First-principles data

Formula & Case & Theory & Remark & Result \\
\hline
gaseous WCl2Br & name: bromodichlorotungsten & ωB97M-V//ωB97X-D3(BJ) & a ground state's spin is unsure & change in the cation's energy on relaxing from the neutral's geometry -0.28 eV \\
gaseous c-Si6H12 & name: cyclohexasilane & ωB97M-V//ωB97X-D3(BJ) & - & change in the cation's energy on relaxing from the neutral's geometry -0.77 eV \\
gaseous BH(OEt) & name: ethoxohydridoboron & ωB97M-V//ωB97X-D3(BJ) & - & change in the cation's energy on relaxing from the neutral's geometry -1.70 eV \\
gaseous Mo(dmae)2 & name: bis(2-dimethylaminoethoxo)molybdenum & ωB97M-V//ωB97X-D3(BJ) & a ground state's spin is unsure & change in the cation's energy on relaxing from the neutral's geometry -0.76 eV \\
gaseous WCl3(NH2) & name: amidotrichlorotungsten & ωB97M-V//ωB97X-D3(BJ) & - & change in the cation's energy on relaxing from the neutral's geometry -0.41 eV; change in the anion's energy on relaxing from the neutral's geometry -0.89 eV \\
gaseous GeBr3 & name: tribromogermyl radical & ωB97M-V//ωB97X-D3(BJ) & - & change in the cation's energy on relaxing from the neutral's geometry -1.03 eV; change in the anion's energy on relaxing from the neutral's geometry -0.84 eV \\
gaseous AlCl2Br & name: bromodichloroaluminium & ωB97M-V//ωB97X-D3(BJ) & - & change in the cation's energy on relaxing from the neutral's geometry -0.45 eV; change in the anion's energy on relaxing from the neutral's geometry -1.18 eV \\
gaseous RuO3F2 & name: difluorotrioxoruthenium & ωB97M-V//ωB97X-D3(BJ) & spin-contaminated & change in the cation's energy on relaxing from the neutral's geometry (the cation is rearranged) -3.16 eV; change in the anion's energy on relaxing from the neutral's geometry -0.29 eV \\
gaseous NbO(NH2) & name: amidooxoniobium & ωB97M-V//ωB97X-D3(BJ) & - & change in the cation's energy on relaxing from the neutral's geometry -0.26 eV \\
gaseous Te(NMe2)2 & name: bis(dimethylamido)tellurium & ωB97M-V//ωB97X-D3(BJ) & - & change in the cation's energy on relaxing from the neutral's geometry -0.81 eV \\
gaseous GaMe3(SMe2) & name: (dimethyl sulfide)trimethylgallium & ωB97M-V//ωB97X-D3(BJ) & - & change in the cation's energy on relaxing from the neutral's geometry -1.06 eV \\
gaseous CrMe & name: methylchromium & ωB97M-V//ωB97X-D3(BJ) & - & change in the cation's energy on relaxing from the neutral's geometry -0.04 eV; change in the anion's energy on relaxing from the neutral's geometry 0.00 eV \\